r2SCAN gives ScSn2 (#63) a theoretical band gap of 0.00 eV.
r2SCAN predicts that CsCl-type YIr has a real dielectric function ε_1(633 nm) of -10 and an imaginary dielectric function ε_2(633 nm) of 10.
r2SCAN predicts that CaPd2Au (#166) has a reflectance at a wavelength of 450 nm of 52 %, a reflectance at a wavelength of 550 nm of 59 %, a reflectance at a wavelength of 633 nm of 61 % and a reflectance at a wavelength of 650 nm of 61 %.
r2SCAN predicts that La4Pd3Ga (Pmm2) has a bulk elastic modulus of 63 GPa.
r2SCAN predicts that HfPdPtZn (#119) has a Hf 5d contribution to N(E_F) in states per eV per Hf atom of 0.28, a Pd 4d contribution to N(E_F) in states per eV per Pd atom of 0.20, a Pt 5d contribution to N(E_F) in states per eV per Pt atom of 0.12 and a Zn 3d contribution to N(E_F) in states per eV per Zn atom of 0.005.
r²SCAN+rVV10 predicts that PbBr3 (C2/m) has a hole effective mass m_h* at 16° from [100] of 1.2 m₀, a hole eff. mass (b direction) of 2.5 m₀ and a m* of holes at 16° from the normal to (001) of 9.8 m₀.
r²SCAN+rVV10 gives Gd2Cl5 (#11) an average volume per atom of 24.7 Å^3/atom.
r2SCAN gives BaSn (#141) an Im ε_inter at ħω = 3 eV of 13 and an Im ε_inter at ħω = 5 eV of 5.1.
r²SCAN+rVV10 gives AgPbZnCl5 (#15) a 4d-projected electron count per Ag site in the occupied bands of 9.9, a VBM-referenced center of mass of the occupied Ag 4d partial DOS of -1.42 eV, a 6s-projected electron count per Pb site in the occupied bands of 2.0, a VBM-referenced center of mass of the occupied Pb 6s partial DOS of -6.06 eV, a 6p-projected electron count per Pb site in the occupied bands of 1.2 and a 3d-projected electron count per Zn site in the occupied bands of 10.
r²SCAN+rVV10 predicts that FrKSe5 (Cm) has an effective mass of electrons of 0.47 m₀.
r²SCAN+U gives TlAgPuBr6 (#163) a nearest-neighbour Pu–Br distance of 2.78 Å, a nearest-neighbour Ag–Br distance of 2.88 Å and a nearest-neighbour Tl–Br distance of 3.29 Å.
r2SCAN gives Mg13In16 (#217) an In 5s contribution to N(E_F) in states per eV per In atom of 0.11 and an In 5p contribution to N(E_F) in states per eV per In atom of 0.33.
r²SCAN+rVV10 gives Pd2SbTe2 (#194) an absorption cross section per unit volume of a small sphere in water from 400 to 700 nm of 15 μm²/μm³ and an absorption cross section per unit volume of a small sphere in water from 700 to 1350 nm of 3.7 μm²/μm³.
r2SCAN predicts that D019 Mn3Ga (#194) has a 11 component of the elastic stiffness tensor in Voigt notation of 162 GPa, a 12 component of the elastic stiffness tensor in Voigt notation of 50.3 GPa, a 13 component of the elastic stiffness tensor in Voigt notation of 37.1 GPa, a 33 component of the elastic stiffness tensor in Voigt notation of 198 GPa and a 44 component of the elastic stiffness tensor in Voigt notation of 60.9 GPa.
r²SCAN+rVV10 gives RhH2Cl6 (#15) a hole effective mass along [001] of 2.5 m₀, an effective hole mass m_h along the reciprocal axis a* of 20 m₀ and a hole eff. mass (b direction) of 23 m₀.
r2SCAN predicts that La2Sc3Sn4 (#14) has a ΔH_f of -0.87 eV atom⁻¹.
r2SCAN predicts that RbNa(BF4)2 (#166) has an energy above hull (E_hull) of 0.0 meV atom⁻¹, a cohesive energy of the solid of 4.99 eV atom⁻¹ and a calculated density of 3.05 g cm⁻³.
r²SCAN+rVV10 gives Sr2AgAu4Sb3 (P-4m2) an unscreened free-carrier plasma energy ħω_p of 3.74 eV, a smallest principal value of unscreened ħω_p of 3.18 eV, a lowest plasmon excitation energy of 11.98 eV, a solar absorptance of an opaque sample of 48 %, a visible light transmittance of a 10 nm film of 26 % and a spectral extent of optical hyperbolicity of 0.00 eV.
r²SCAN+rVV10 gives BaCaAg2Bi2 (#164) a nearest-neighbour Ag–Bi distance of 2.86 Å, a nearest-neighbour Ca–Ag distance of 3.23 Å and a nearest-neighbour Ba–Bi distance of 3.60 Å.
r2SCAN predicts that Mg2RhPt (#123) has a L* of 83, a CIELAB a* of 1, a CIELAB b* (+ yellow, − blue) of 6 and a C* value in CIELAB color space of 6.
r²SCAN+rVV10 gives Ba2Pd (#160) an average volume per atom of 44.9 Å^3/atom.
r2SCAN gives CaCu2ZnSi (#44) (remark: metallic, and in good metals electrons carry most of the heat) a B/G of 2.72, a longitudinal sound velocity v_L of 4.94 km s⁻¹, a transverse acoustic velocity of 2.45 km s⁻¹, a mean sound speed of 2.75 km s⁻¹, a θ_Debye of 320 K and a theoretical minimum κ_L of 0.84 W/mK.
r²SCAN+U predicts that Ag2Pb2NpO6 (#12) has a ΔH_f of -1.57 eV atom⁻¹.
r2SCAN gives La3Rh4Ga4 (#217) a bulk elastic modulus of 113 GPa.
r2SCAN predicts that ScHfZr2N4 (P2/m) has a 11 component of the elastic stiffness tensor in Voigt notation of 477 GPa, a 12 component of the elastic stiffness tensor in Voigt notation of 130 GPa, a 13 component of the elastic stiffness tensor in Voigt notation of 157 GPa, a 22 component of the elastic stiffness tensor in Voigt notation of 479 GPa, a 23 component of the elastic stiffness tensor in Voigt notation of 158 GPa and a 33 component of the elastic stiffness tensor in Voigt notation of 450 GPa.
r2SCAN predicts that CoIrSb6 (#12) has a ⟨V_Bader⟩(Co) of 13.9 Å³, a ⟨V_Bader⟩(Ir) of 22.6 Å³ and a ⟨V_Bader⟩(Sb) of 26.2 Å³.
r2SCAN gives Mo2FePt (#123) a ⟨V_Bader⟩(Mo) of 14.0 Å³, a ⟨V_Bader⟩(Fe) of 11.8 Å³ and a ⟨V_Bader⟩(Pt) of 17.4 Å³.
r2SCAN gives NiPd6Sb (#12) a saturation magnetisation μ_0M_s of 0.14 T and a spin polarization at the Fermi level of -20 %.
r2SCAN predicts that CaMg7Cu5 (Imm2) has a bulk elastic modulus of 61 GPa.
r2SCAN gives Ti4Ir3Zn (#69) a ΔH_f of -0.76 eV atom⁻¹.
r2SCAN predicts that ZrCrFe (Amm2) has an average volume per atom of 15.7 Å^3/atom.
r²SCAN+U gives Fe3O2(PO4)2 (#14) a 3d-projected electron count per Fe site in the occupied bands of 5.6, a VBM-referenced center of mass of the occupied Fe 3d partial DOS of -5.44 eV, a 3p-projected electron count per P site in the occupied bands of 1.0, a VBM-referenced center of mass of the occupied P 3p partial DOS of -5.16 eV, a 2p-projected electron count per O site in the occupied bands of 5.1 and a VBM-referenced center of mass of the occupied O 2p partial DOS of -2.82 eV.